Simulation summary

Formula  Case  Theory  Remark  Binding energy (positive if bound) relative to interstitial H 2.3 Å into the amorphous SiO2 (Fermi level at the CBM of Si) [eV]
O dangling bond (backed by one Si) with added H near the interface of SiO2 on Si(001)  4.0 Å into the amorphous SiO2 from interface 1  hybrid DFT (HSE06)  one site in one model; a lower structure may be missing; the defect moves or rebonds away from this site; this method missed its lab check  2.49